Calculated properties

formula & space group & method & remark & E_form [eV atom⁻¹] \\
\hline
CrRu3Al2 & Cmmm & SevenNet-0 (machine-learned potential) & - & -0.48 \\
ThSF2 & Pmmn & r2SCAN & - & -3.69 \\
MnY₂S₄ & #227 & PET-OMat-S (machine-learned potential) & - & -1.67 \\
BaKSb & #216 & PBEsol & - & -0.76 \\
Cd3ZnSe3Te & Pm & LDA & doubtful: it includes the strain energy of another functional's geometry & -0.49 \\
HfZrTi2Pd4Cu4In4 & I-42m & PBEsol & - & -0.44 \\
In₂Pd₂Au & #107 & PBEsol & - & -0.24 \\
V₅Ti & #164 & PET-OMat-S (machine-learned potential) & - & 0.05 \\
Ti3NP & I4/mcm & HSE06 & doubtful: it includes the strain energy of another functional's geometry & -1.25 \\
CdSbTe₂Cl & #12 & MACE-MPA-0 (machine-learned potential) & - & -0.46 \\
InCuPd₂ & #123 & r2SCAN & - & -0.43 \\
C₅RuSe₅ & #15 & SCAN+rVV10 & doubtful: it includes the strain energy of another functional's geometry & 1.07 \\